DD-RSH-CAM with spin-orbit coupling run on WSn3O6 in C2/c, #15 finished: calculated DD-RSH-CAM minimum direct gap minus fundamental gap = 0.00 eV
DD-RSH-CAM with spin-orbit coupling run on HgY2O4 in P-3m1, #164 finished: calculated DD-RSH-CAM minimum direct gap minus fundamental gap = 0.21 eV
DD-RSH-CAM with spin-orbit coupling run on Ba3In2O6 in I4/mmm finished: calculated DD-RSH-CAM minimum direct gap minus fundamental gap = 0.82 eV
DD-RSH-CAM run on TaNdCa2O6 in Pc, #7 (remark: 4f levels left out) finished: calculated DD-RSH-CAM minimum direct gap minus fundamental gap = 0.07 eV
DD-RSH-CAM with spin-orbit coupling run on TlAsF6 in R-3, #148 finished: calculated DD-RSH-CAM minimum direct gap minus fundamental gap = 0.17 eV
DD-RSH-CAM with spin-orbit coupling run on zinc-blende GaAs in F-43m finished: calculated DD-RSH-CAM minimum direct gap minus fundamental gap = 0.00 eV
DD-RSH-CAM with spin-orbit coupling run on Sr6YScB6O18 in R-3, #148 finished: calculated DD-RSH-CAM minimum direct gap minus fundamental gap = 0.05 eV
DD-RSH-CAM with spin-orbit coupling run on YSbSe3 in P21/m finished: calculated DD-RSH-CAM minimum direct gap minus fundamental gap = 0.42 eV
DD-RSH-CAM with spin-orbit coupling run on AlSrGeF in P3m1, #156 finished: calculated DD-RSH-CAM minimum direct gap minus fundamental gap = 0.83 eV
DD-RSH-CAM with spin-orbit coupling run on TlVO3 in Pbcm finished: calculated DD-RSH-CAM minimum direct gap minus fundamental gap = 0.08 eV
DD-RSH-CAM with spin-orbit coupling run on Ti3GeO8 in P2/m, #10 finished: calculated DD-RSH-CAM minimum direct gap minus fundamental gap = 0.00 eV
DD-RSH-CAM with spin-orbit coupling run on ZnBi2Cs2S5 in Pnma, #62 finished: calculated DD-RSH-CAM minimum direct gap minus fundamental gap = 0.09 eV